First-principles data

At the DFT (LDA) level, tetragonal NbPt [P4/mmm] shows a formation enthalpy of -0.66 eV/atom.
At the optPBE-vdW level, Ta3VN2 [P3m1] shows a formation enthalpy of -0.86 eV/atom.
At the r²SCAN-L level, orthorhombic TaSi [Pnma] shows a formation enthalpy of -0.32 eV/atom.
According to PET-OMat-S (machine-learned potential), orthorhombic YZn2Al [Amm2] has a formation enthalpy of -0.40 eV/atom.
According to DFT-PBEsol, triclinic Au4Sn2Se3STe2 [P1] has a formation enthalpy of -0.08 eV/atom.
According to optPBE-vdW, cubic Y2GaAg [Fm-3m] has a formation enthalpy of -0.51 eV/atom.
At the DFT-PBEsol level, hexagonal ScCu2 [P6/mmm] shows a formation enthalpy of -0.19 eV/atom.
At the SevenNet-l3i5 (machine-learned potential) level, tetragonal EuCuSF [P4/nmm] shows a formation enthalpy of -2.04 eV/atom.